At the PET-MAD-S 1.6+D3(BJ) (machine-learned potential) level, AlSc2N3 (space group No. 164) shows a V/N of 10 Å³/atom.

According to DFT-r2SCAN, Ti3V2Si3 (space group No. 193) has a V/N of 14 Å³/atom.